Calculated properties

With PET-OMat-S (machine-learned potential), we obtain for Y₃PdZn₃Si₂ in P6̄2m a shear modulus (Hill average) of 49.07 GPa, a Young's modulus (Hill average) of 123.2 GPa, an elastic constant C11 of 133.1 GPa, an elastic constant C12 of 36.25 GPa, an elastic constant C13 of 71.51 GPa and an elastic constant C33 of 140.9 GPa.

Calculations on a neutral S antisite on the P site in a sheet of AlPSiS (48-atom cell) with DFT-PBEsol yield a calculated widest gap near the Fermi level of 1.492 eV and a calculated gap between filled and empty levels of 0.000 eV.